* gaseous GeMe(CF3), name: methyl(trifluoromethyl)germanium: binary-encounter-Bethe (BEB) theory on Hartree-Fock orbitals with an ωB97M-V threshold (remark: not checked against measurements) total electron-impact ionization cross section at 70 eV 9.92 Å², total electron-impact ionization cross section at 100 eV 10.1 Å², total electron-impact ionization cross section at 200 eV 8.54 Å², total electron-impact ionization cross section at 500 eV 5.32 Å², total electron-impact ionization cross section at 1000 eV 3.32 Å²
* gaseous RuH2(CO)4, name: tetracarbonyldihydridoruthenium: binary-encounter-Bethe (BEB) theory on Hartree-Fock orbitals with an ωB97M-V threshold (remark: not checked against measurements; Hartree-Fock's electronic state may differ from DFT's) total electron-impact ionization cross section at 70 eV 14.9 Å², total electron-impact ionization cross section at 100 eV 15.3 Å², total electron-impact ionization cross section at 200 eV 13.1 Å², total electron-impact ionization cross section at 500 eV 8.19 Å², total electron-impact ionization cross section at 1000 eV 5.10 Å²
* gaseous SnH2Et2, name: diethyldihydridotin: binary-encounter-Bethe (BEB) theory on Hartree-Fock orbitals with an ωB97M-V threshold (remark: not checked against measurements) total electron-impact ionization cross section at 70 eV 15.9 Å², total electron-impact ionization cross section at 100 eV 15.1 Å², total electron-impact ionization cross section at 200 eV 11.7 Å², total electron-impact ionization cross section at 500 eV 6.66 Å², total electron-impact ionization cross section at 1000 eV 4.00 Å²
* gaseous Fe(CO)5, name: pentacarbonyliron: binary-encounter-Bethe (BEB) theory on Hartree-Fock orbitals with an ωB97M-V threshold (remark: not checked against measurements; its ionization threshold is unsure; Hartree-Fock's electronic state may differ from DFT's) total electron-impact ionization cross section at 70 eV 14.6 Å², total electron-impact ionization cross section at 100 eV 15.4 Å², total electron-impact ionization cross section at 200 eV 13.8 Å², total electron-impact ionization cross section at 500 eV 8.98 Å², total electron-impact ionization cross section at 1000 eV 5.69 Å²
* gaseous RuI2(CO)4, name: tetracarbonyldiiodoruthenium: binary-encounter-Bethe (BEB) theory on Hartree-Fock orbitals with an ωB97M-V threshold (remark: not checked against measurements; Hartree-Fock's electronic state may differ from DFT's) total electron-impact ionization cross section at 70 eV 24.0 Å², total electron-impact ionization cross section at 100 eV 23.3 Å², total electron-impact ionization cross section at 200 eV 18.7 Å², total electron-impact ionization cross section at 500 eV 11.1 Å², total electron-impact ionization cross section at 1000 eV 6.81 Å²
* gaseous RuMeF2, name: difluoro(methyl)ruthenium: binary-encounter-Bethe (BEB) theory on Hartree-Fock orbitals with an ωB97M-V threshold (remark: not checked against measurements; Hartree-Fock's electronic state may differ from DFT's) total electron-impact ionization cross section at 70 eV 8.60 Å², total electron-impact ionization cross section at 100 eV 8.94 Å², total electron-impact ionization cross section at 200 eV 7.85 Å², total electron-impact ionization cross section at 500 eV 5.02 Å², total electron-impact ionization cross section at 1000 eV 3.15 Å²
* gaseous CF2I, name: difluoroiodomethyl radical: binary-encounter-Bethe (BEB) theory on Hartree-Fock orbitals with an ωB97M-V threshold (remark: not checked against measurements) total electron-impact ionization cross section at 70 eV 7.89 Å², total electron-impact ionization cross section at 100 eV 7.79 Å², total electron-impact ionization cross section at 200 eV 6.39 Å², total electron-impact ionization cross section at 500 eV 3.89 Å², total electron-impact ionization cross section at 1000 eV 2.40 Å²
* gaseous MnI2, name: manganese diiodide: binary-encounter-Bethe (BEB) theory on Hartree-Fock orbitals with an ωB97M-V threshold (remark: not checked against measurements; its ionization threshold is unsure; Hartree-Fock's electronic state may differ from DFT's) total electron-impact ionization cross section at 70 eV 13.4 Å², total electron-impact ionization cross section at 100 eV 12.4 Å², total electron-impact ionization cross section at 200 eV 9.19 Å², total electron-impact ionization cross section at 500 eV 5.23 Å², total electron-impact ionization cross section at 1000 eV 3.15 Å²
* gaseous Cu(acac)(N2), name: (acetylacetonato)(dinitrogen)copper: binary-encounter-Bethe (BEB) theory on Hartree-Fock orbitals with an ωB97M-V threshold (remark: not checked against measurements; Hartree-Fock's electronic state may differ from DFT's) total electron-impact ionization cross section at 70 eV 18.2 Å², total electron-impact ionization cross section at 100 eV 18.7 Å², total electron-impact ionization cross section at 200 eV 16.3 Å², total electron-impact ionization cross section at 500 eV 10.5 Å², total electron-impact ionization cross section at 1000 eV 6.66 Å²
* gaseous SiMe3(OPh), name: trimethyl(phenoxy)silane: binary-encounter-Bethe (BEB) theory on Hartree-Fock orbitals with an ωB97M-V threshold (remark: not checked against measurements) total electron-impact ionization cross section at 70 eV 24.9 Å², total electron-impact ionization cross section at 100 eV 24.3 Å², total electron-impact ionization cross section at 200 eV 19.4 Å², total electron-impact ionization cross section at 500 eV 11.4 Å², total electron-impact ionization cross section at 1000 eV 6.90 Å²
* gaseous HfF3(NMe2), name: (dimethylamido)trifluorohafnium: binary-encounter-Bethe (BEB) theory on Hartree-Fock orbitals with an ωB97M-V threshold (remark: not checked against measurements; Hartree-Fock's electronic state may differ from DFT's) total electron-impact ionization cross section at 70 eV 12.7 Å², total electron-impact ionization cross section at 100 eV 13.1 Å², total electron-impact ionization cross section at 200 eV 11.3 Å², total electron-impact ionization cross section at 500 eV 7.15 Å², total electron-impact ionization cross section at 1000 eV 4.46 Å²
* gaseous VCl3I, name: trichloroiodovanadium: binary-encounter-Bethe (BEB) theory on Hartree-Fock orbitals with an ωB97M-V threshold (remark: not checked against measurements; its ionization threshold is unsure; Hartree-Fock's electronic state may differ from DFT's) total electron-impact ionization cross section at 70 eV 16.4 Å², total electron-impact ionization cross section at 100 eV 15.7 Å², total electron-impact ionization cross section at 200 eV 12.2 Å², total electron-impact ionization cross section at 500 eV 7.04 Å², total electron-impact ionization cross section at 1000 eV 4.24 Å²
* gaseous ZnI2, name: zinc diiodide: binary-encounter-Bethe (BEB) theory on Hartree-Fock orbitals with an ωB97M-V threshold (remark: not checked against measurements) total electron-impact ionization cross section at 70 eV 12.8 Å², total electron-impact ionization cross section at 100 eV 11.8 Å², total electron-impact ionization cross section at 200 eV 8.89 Å², total electron-impact ionization cross section at 500 eV 5.19 Å², total electron-impact ionization cross section at 1000 eV 3.19 Å²
* gaseous GeMe(OMe), name: methoxo(methyl)germanium: binary-encounter-Bethe (BEB) theory on Hartree-Fock orbitals with an ωB97M-V threshold (remark: not checked against measurements) total electron-impact ionization cross section at 70 eV 10.8 Å², total electron-impact ionization cross section at 100 eV 10.4 Å², total electron-impact ionization cross section at 200 eV 8.22 Å², total electron-impact ionization cross section at 500 eV 4.79 Å², total electron-impact ionization cross section at 1000 eV 2.90 Å²
* gaseous InMe3, name: trimethylindium (TMIn): binary-encounter-Bethe (BEB) theory on Hartree-Fock orbitals with an ωB97M-V threshold (remark: not checked against measurements) total electron-impact ionization cross section at 70 eV 13.6 Å², total electron-impact ionization cross section at 100 eV 13.2 Å², total electron-impact ionization cross section at 200 eV 10.5 Å², total electron-impact ionization cross section at 500 eV 6.27 Å², total electron-impact ionization cross section at 1000 eV 3.84 Å²
* gaseous MoCl5(AsH3), name: (arsine)pentachloromolybdenum: binary-encounter-Bethe (BEB) theory on Hartree-Fock orbitals with an ωB97M-V threshold (remark: not checked against measurements; its ionization threshold is unsure; Hartree-Fock's electronic state may differ from DFT's) total electron-impact ionization cross section at 70 eV 23.5 Å², total electron-impact ionization cross section at 100 eV 22.6 Å², total electron-impact ionization cross section at 200 eV 17.6 Å², total electron-impact ionization cross section at 500 eV 10.1 Å², total electron-impact ionization cross section at 1000 eV 6.10 Å²